Simulation summary

Within LAK on r2SCAN geometries, 3C-SiC (F-43m) with Ga on 0.926% of the C sites (4.5×10²⁰ cm⁻³) (periodic array of neutral dopants, at the undoped r2SCAN lattice, no spin-orbit coupling) (remark: not checked against measurements) is found to have a band velocity relative to the undoped band's (corrected for the array's band folding, valence band, at the level that one hole per dopant would reach) of 0.96, a surviving spectral weight of the unfolded band (VB, at the energy for 1 hole/dopant) of 80 %, a share of the band on Ga (valence band, at the level that one hole per dopant would reach) of 0.4 % and a share of the band on the replaced atom before doping (valence band, at the level that one hole per dopant would reach) of 0.7 %. hexagonal 2H-MoSe2 (P63/mmc) with Se sites 1.56% occupied by As (5.0×10²⁰ dopants/cm³) (bulk layered compound, periodic impurities in the neutral charge state, lattice vectors from r2SCAN+rVV10 before doping, SOC off) was studied in TASK on r2SCAN+rVV10 geometries (remark: not checked against measurements), where its Fermi velocity relative to that of the undoped band, corrected for supercell zone folding equals 0.93, its unfolded-band spectral weight at k_F equals 76 %, its site-projected band weight on As (Fermi surface) equals 4.7 % and its replaced-atom character of the undoped band at the Fermi surface equals 0.5 %. Within r2SCAN, InGaZnO4 (R3m) with B on 25% of the In sites (3.1×10²¹ cm⁻³) (crystal with Ga and Zn in separate layers, periodic array of neutral dopants, at the undoped r2SCAN lattice, site symmetry m, no spin-orbit coupling) (remark: not checked against measurements; the host is distorted throughout the cell) is found to have a ratio of doped to pristine conduction band velocity where E_F would lie with one electron per dopant, corrected for the array's zone folding of 0.93, a spectral weight retained by the unfolded CB at the energy that one electron per dopant would fill it to of 77 %, a boron admixture in the conduction band at the level reached if each dopant gave one electron of 0.8 % and a site-projected conduction-band weight (replaced atom, before doping, at the level reached with one electron per dopant) of 6.0 %. InAs (F-43m) with Sn on 3.12% of the In sites (5.6×10²⁰ cm⁻³) (periodic array of neutral dopants, at the undoped r2SCAN+rVV10 lattice, no spin-orbit coupling) was studied in TASK on r2SCAN geometries (remark: not checked against measurements), where its Fermi velocity relative to that of the undoped band, corrected for supercell zone folding equals 0.94, its unfolded-band spectral weight at k_F equals 72 %, its site-projected band weight on Sn (Fermi surface) equals 7.0 % and its replaced-atom character of the undoped band at the Fermi surface equals 1.8 %. rhombohedral (R3m) InGaZnO4 in which 6.25% of the Ga is replaced by Y ([Y] = 7.7×10²⁰ cm⁻³) (crystalline, Ga and Zn in distinct layers, ordered neutral dopants, lattice constants fixed at pristine r2SCAN values, SOC neglected) was studied in r2SCAN (remark: not checked against measurements), where its ratio of doped to pristine conduction band velocity where E_F would lie with one electron per dopant, corrected for the array's zone folding equals 0.99, its spectral weight retained by the unfolded CB at the energy that one electron per dopant would fill it to equals 97 %, its yttrium admixture in the conduction band at the level reached if each dopant gave one electron equals 0.6 % and its site-projected conduction-band weight (replaced atom, before doping, at the level reached with one electron per dopant) equals 1.0 %. Within TASK on r2SCAN geometries, SiGe (F-43m) with Ga on 3.7% of the Si sites (8.7×10²⁰ cm⁻³) (ordered alloy, periodic array of neutral dopants, at the undoped r2SCAN lattice, no spin-orbit coupling) (remark: not checked against measurements) is found to have a Fermi velocity relative to that of the undoped band, corrected for supercell zone folding of 1, an unfolded-band spectral weight at k_F of 92 %, a site-projected band weight on Ga (Fermi surface) of 5.2 % and a replaced-atom character of the undoped band at the Fermi surface of 1.5 %. ZnO (P63mc) with Mg on 6.25% of the Zn sites (2.6×10²¹ cm⁻³) (periodic array of neutral dopants, at the undoped r2SCAN lattice, no spin-orbit coupling) was studied in LAK on r2SCAN geometries (remark: not checked against measurements), where its ratio of doped to pristine conduction band velocity where E_F would lie with one electron per dopant, corrected for the array's zone folding equals 1, its spectral weight retained by the unfolded CB at the energy that one electron per dopant would fill it to equals 99 %, its magnesium admixture in the conduction band at the level reached if each dopant gave one electron equals 0.7 % and its site-projected conduction-band weight (replaced atom, before doping, at the level reached with one electron per dopant) equals 2.7 %. Within LAK on r2SCAN+rVV10 geometries, hexagonal 2H-WS2 (P63/mmc) with S sites 1% occupied by As (3.7×10²⁰ dopants/cm³) (bulk layered compound, periodic impurities in the neutral charge state, lattice vectors from r2SCAN+rVV10 before doping, SOC off) (remark: not checked against measurements) is found to have a Fermi velocity relative to that of the undoped band, corrected for supercell zone folding of 0.98, an unfolded-band spectral weight at k_F of 91 %, a site-projected band weight on As (Fermi surface) of 1.9 % and a replaced-atom character of the undoped band at the Fermi surface of 0.3 %. cubic In2O3 (space group Ia-3) in which Ti replaces 3.12% of the In atoms (9.5×10²⁰ cm⁻³) (ordered neutral dopants, site CN = 6 (O neighbors), undoped-host lattice (r2SCAN), site sym. 2, w/o SOC) was studied in LAK on r2SCAN geometries (remark: not checked against measurements; another form is close in energy, and other methods may prefer it), where its Fermi velocity relative to that of the undoped band, corrected for supercell zone folding equals 0.96, its unfolded-band spectral weight at k_F equals 96 %, its site-projected band weight on Ti (Fermi surface) equals 1.2 % and its replaced-atom character of the undoped band at the Fermi surface equals 1.7 %. 4H-SiC (P63mc) with P on 2.08% of the C sites (1.0×10²¹ cm⁻³) (periodic array of neutral dopants, site beside 4 Si (hexagonal), at the undoped r2SCAN lattice, site symmetry 3m, no spin-orbit coupling) was studied in r2SCAN (remark: not checked against measurements; another form is close in energy, and other methods may prefer it), where its Fermi velocity relative to that of the undoped band, corrected for supercell zone folding equals 0.97, its unfolded-band spectral weight at k_F equals 97 %, its site-projected band weight on P (Fermi surface) equals 2.7 % and its replaced-atom character of the undoped band at the Fermi surface equals 0.4 %. Within r2SCAN, heavily indium-doped ZnO (P63mc, 2.78% of the zinc replaced, 1.2×10²¹ dopant atoms/cm³) (periodically doped with neutral impurities, r2SCAN cell parameters from before doping, excluding SOC) (remark: not checked against measurements) is found to have a Fermi velocity relative to that of the undoped band, corrected for supercell zone folding of 0.98, an unfolded-band spectral weight at k_F of 92 %, a site-projected band weight on In (Fermi surface) of 8.4 % and a replaced-atom character of the undoped band at the Fermi surface of 1.2 %. SiGe (F-43m) with In on 6.25% of the Si sites (1.5×10²¹ cm⁻³) (ordered alloy, periodic array of neutral dopants, at the undoped r2SCAN lattice, no spin-orbit coupling) was studied in r2SCAN (remark: not checked against measurements; the mass is rough, as the band is strongly mixed), where its Fermi velocity relative to that of the undoped band, corrected for supercell zone folding equals 0.97. Within LAK on r2SCAN+rVV10 geometries, 2H-WSe2 (P63/mmc) with Nb on 2% of the W sites (3.2×10²⁰ cm⁻³) (bulk layered crystal, periodic array of neutral dopants, at the undoped r2SCAN+rVV10 lattice, no spin-orbit coupling) (remark: not checked against measurements) is found to have a Fermi velocity relative to that of the undoped band, corrected for supercell zone folding of 0.97, an unfolded-band spectral weight at k_F of 84 %, a site-projected band weight on Nb (Fermi surface) of 5.1 % and a replaced-atom character of the undoped band at the Fermi surface of 1.4 %. Within TASK on r2SCAN geometries, InGaZnO4 in the R3m structure with 25% Hf occupancy of the In positions (dopant density 3.1×10²¹ cm⁻³) (crystalline, Ga and Zn in distinct layers, ordered neutral dopants, lattice constants fixed at pristine r2SCAN values, SOC neglected) (remark: not checked against measurements) is found to have a Fermi velocity relative to that of the undoped band, corrected for supercell zone folding of 0.93, an unfolded-band spectral weight at k_F of 91 %, a site-projected band weight on Hf (Fermi surface) of 3.9 % and a replaced-atom character of the undoped band at the Fermi surface of 5.8 %. Si3Ge in the P-4m2 structure with 2.08% substitution of Si by In (7.5×10²⁰ cm⁻³) (ordered alloy, periodic array of neutral dopants, site beside 2 Si and 2 Ge, at the undoped r2SCAN lattice, site symmetry mm2, no spin-orbit coupling) was studied in LAK on r2SCAN geometries (remark: not checked against measurements; another form is close in energy, and other methods may prefer it; the mass is rough, as the band is strongly mixed), where its Fermi velocity relative to that of the undoped band, corrected for supercell zone folding equals 0.94. Within LAK on r2SCAN+rVV10 geometries, hexagonal 2H-MoSe2 (P63/mmc) with Mo sites 2% occupied by Re (3.2×10²⁰ dopants/cm³) (bulk layered compound, periodic impurities in the neutral charge state, lattice vectors from r2SCAN+rVV10 before doping, SOC off) (remark: not checked against measurements) is found to have a Fermi velocity relative to that of the undoped band, corrected for supercell zone folding of 0.99, an unfolded-band spectral weight at k_F of 93 %, a site-projected band weight on Re (Fermi surface) of 4.3 % and a replaced-atom character of the undoped band at the Fermi surface of 1.5 %. Within TASK on r2SCAN+rVV10 geometries, V-substituted 2H-MoS2 (P63/mmc, 12.5% of the Mo sublattice, 2.3×10²¹ dopants/cm³) (bulk layered compound, periodic impurities in the neutral charge state, lattice vectors from r2SCAN+rVV10 before doping, SOC off) (remark: not checked against measurements; the band is ill-defined at some k-points) is found to have a Fermi velocity relative to that of the undoped band, corrected for supercell zone folding of 0.99, an unfolded-band spectral weight at k_F of 75 %, a site-projected band weight on V (Fermi surface) of 5.9 % and a replaced-atom character of the undoped band at the Fermi surface of 8.0 %. Within TASK on r2SCAN geometries, the P6₃mc phase of ZnO with 2.08% of its zinc atoms replaced by germanium (8.8×10²⁰ cm⁻³) (periodically doped with neutral impurities, r2SCAN cell parameters from before doping, excluding SOC) (remark: not checked against measurements) is found to have a Fermi velocity relative to that of the undoped band, corrected for supercell zone folding of 1, an unfolded-band spectral weight at k_F of 91 %, a site-projected band weight on Ge (Fermi surface) of 3.2 % and a replaced-atom character of the undoped band at the Fermi surface of 0.9 %. Within HSE06 on r2SCAN geometries, β-Ga2O3 (C2/m) with substitutional In_Ga at a concentration of 1.6×10²¹ cm⁻³ (4.17% of Ga sites) (ordered neutral dopants, site CN = 6 (O neighbors), undoped-host lattice (r2SCAN), site sym. m, w/o SOC) (remark: not checked against measurements) is found to have a ratio of doped to pristine conduction band velocity where E_F would lie with one electron per dopant, corrected for the array's zone folding of 1, a spectral weight retained by the unfolded CB at the energy that one electron per dopant would fill it to of 99 %, an indium admixture in the conduction band at the level reached if each dopant gave one electron of 2.9 % and a site-projected conduction-band weight (replaced atom, before doping, at the level reached with one electron per dopant) of 2.1 %. Within HSE06 on r2SCAN geometries, 3C-SiC (F-43m) with Bi on 3.12% of the C sites (1.5×10²¹ cm⁻³) (periodic array of neutral dopants, at the undoped r2SCAN lattice, no spin-orbit coupling) (remark: not checked against measurements; the mass is rough, as the band is strongly mixed) is found to have a Fermi velocity relative to that of the undoped band, corrected for supercell zone folding of 1.06. Ge-site-doped SiGe (F-43m) with 3.7×10²⁰ Sn atoms per cm³ (1.56% of that sublattice) (ordered alloy, periodically repeated neutral dopants, lattice constants fixed at the undoped r2SCAN values, no SOC) was studied in LAK on r2SCAN geometries (remark: not checked against measurements), where its ratio of doped to pristine conduction band velocity where E_F would lie with one electron per dopant, corrected for the array's zone folding equals 1, its spectral weight retained by the unfolded CB at the energy that one electron per dopant would fill it to equals 99 %, its tin admixture in the conduction band at the level reached if each dopant gave one electron equals 0.8 % and its site-projected conduction-band weight (replaced atom, before doping, at the level reached with one electron per dopant) equals 0.8 %. carbon-doped silicon (Fd-3m) with a substitutional dopant concentration of 7.7×10²⁰ cm⁻³ (1.56 at.%) (periodically doped with neutral impurities, r2SCAN cell parameters from before doping, excluding SOC) was studied in LAK on r2SCAN geometries (remark: not checked against measurements), where its ratio of doped to pristine conduction band velocity where E_F would lie with one electron per dopant, corrected for the array's zone folding equals 0.94, its spectral weight retained by the unfolded CB at the energy that one electron per dopant would fill it to equals 86 %, its carbon admixture in the conduction band at the level reached if each dopant gave one electron equals 3.1 % and its site-projected conduction-band weight (replaced atom, before doping, at the level reached with one electron per dopant) equals 1.6 %. Within LAK on r2SCAN geometries, Si (Fd-3m) with In on 0.463% of the Si sites (2.3×10²⁰ cm⁻³) (periodic array of neutral dopants, at the undoped r2SCAN lattice, no spin-orbit coupling) (remark: not checked against measurements; the mass is rough, as the band is strongly mixed) is found to have a Fermi velocity relative to that of the undoped band, corrected for supercell zone folding of 0.86. Si-site-doped SiGe (F-43m) with 3.7×10²⁰ B atoms per cm³ (1.56% of that sublattice) (ordered alloy, periodically repeated neutral dopants, lattice constants fixed at the undoped r2SCAN values, no SOC) was studied in LAK on r2SCAN geometries (remark: not checked against measurements), where its Fermi velocity relative to that of the undoped band, corrected for supercell zone folding equals 1, its unfolded-band spectral weight at k_F equals 99 %, its site-projected band weight on B (Fermi surface) equals 1.1 % and its replaced-atom character of the undoped band at the Fermi surface equals 0.6 %.